DFT results

[PBE] ordered Al0.5In0.5N (P4/mmm, no. 123): volume = 11.0 Å³ per atom
[PBE] wurtzite AlSb (P63mc), +4.5% shear strain between [11-20] and [0001]: average nearest-neighbor distance ⟨d_NN⟩ = 2.685 angstrom, shortest Al–neighbor distance in the first coordination shell = 2.685 angstrom, maximum first-shell bond length around aluminum = 2.708 angstrom